Calculated properties

With r2SCAN, we obtain for LaPdGe2 (Cmcm, orthorhombic) a lowest plasma frequency ω_p along any direction of 2.89 eV, a largest plasma energy ħω_p along any direction of 4.90 eV, a plasma frequency along the a axis of 4.90 eV, a plasma energy along the b direction of 2.89 eV, a plasma frequency ω_p along c of 4.69 eV and a root-mean-square band velocity at E_F of 6.57 10⁵ m/s. Calculations on Cu3BeSe4 (I-42m) with r2SCAN yield a calculated band gap of 0.00 eV.